Calculated properties

GaP, -2.4% equibiaxial strain in (001) by revPBE → electron band mass 0.32 mₑ; vs lab value: GaP (F-43m): electron mass = 0.334 m_e (n-type, cyclotron mass, B along [110], pulsed-field cyclotron resonance)
ordered Sn0.5Si0.5O2 (Cmmm), lattice parameters set to SnGeO4 values by DFT (PBE) → electron band mass 0.21 mₑ
ordered AlAs0.5Sb0.5 (P-4m2), at p = 3 GPa by r2SCAN meta-GGA → electron band mass 0.22 mₑ
zinc-blende Si0.5Ge0.5 by r2SCAN meta-GGA → electron band mass 0.26 mₑ